ScGaAlN3 (Imm2) (+1.5% uniaxial strain along [010]) was studied in HSE06+BSE, where its real part of the complex refractive index at 589 nm with excitonic effects equals 2.740.
LaO6Ra2Sb (No. 148) (ε_[11-20] = -1.5%, uniaxial) was studied in HSE06+BSE, where its real part of the complex refractive index at 589 nm with excitonic effects equals 2.127.
HfO3Sr (No. 148) was studied in HSE06+BSE, where its real part of the complex refractive index at 589 nm with excitonic effects equals 2.005.
HNaTeZn (No. 166) was studied in HSE06+BSE, where its real part of the complex refractive index at 589 nm with excitonic effects equals 2.830.
Within HSE06+BSE, Al4MgO8Zn (No. 160) is found to have a real part of the complex refractive index at 589 nm with excitonic effects of 1.778.
Within HSE06+BSE, wurtzite SZn is found to have a real part of the complex refractive index at 589 nm with excitonic effects of 2.585. Measurements on SZn (β, F-43m) find a refractive index of 2.3 (300 K).
CsRbLa2O4 (P-6m2) (+1.5% biaxial strain in the (0001) plane) was studied in HSE06+BSE, where its real part of the complex refractive index at 589 nm with excitonic effects equals 2.059.
β-Ga2O3 (+3% (010) biaxial strain) was studied in HSE06+BSE, where its real part of the complex refractive index at 589 nm with excitonic effects equals 1.999. Experimentally, unstrained Ga2O3 (β, C2/m) has a refractive index of 1.95 (at 589 nm).
wurtzite AlN was studied in HSE06+BSE, where its real part of the complex refractive index at 589 nm with excitonic effects equals 2.175. In the lab, it shows a refractive index of 2.2 (wurtzite, 300 K).
zinc-blende CSi was studied in HSE06+BSE, where its real part of the complex refractive index at 589 nm with excitonic effects equals 2.754. Experiment gives it a refractive index of 2.65 (cubic, at 589 nm).
O6SrTa2 (No. 123) was studied in G0W0+BSE, where its real part of the complex refractive index at 589 nm with excitonic effects equals 2.316.
Within HSE06+BSE, cubic F2Sr (No. 225) (starting from the orthorhombic Pnma phase) is found to have a real part of the complex refractive index at 589 nm with excitonic effects of 1.569. When it is measured, the refractive index is 1.442 (at 589 nm, 298 K).
Within HSE06+BSE, CdMgS2 (No. 156) is found to have a real part of the complex refractive index at 589 nm with excitonic effects of 2.513.
zinc-blende BN (applied [110]–[001] shear of +1.5%) was studied in HSE06+BSE, where its real part of the complex refractive index at 589 nm with excitonic effects equals 2.249. In experiments on unstrained BN (cubic (zincblende), F-43m), the refractive index is 2.117 (at 589 nm, 300 K).
Within G0W0+BSE, F6PbZn (No. 148) is found to have a real part of the complex refractive index at 589 nm with excitonic effects of 1.830.
Within HSE06+BSE, BiInO3 (Pna21) (+1.5% biaxial strain in the (010) plane, other dimensions held) is found to have a real part of the complex refractive index at 589 nm with excitonic effects of 2.537.